{"compound": "monoclinic Zn₄Au₄Y₂CaSr", "space_group": "C2/m", "method": "DFT (r2SCAN)", "atomic volume [Å3/atom]": 22.2}
{"compound": "K3Tl2InO6", "space_group": "C2/m", "method": "DFT (PBEsol)", "E_form [eV per atom]": -1.28}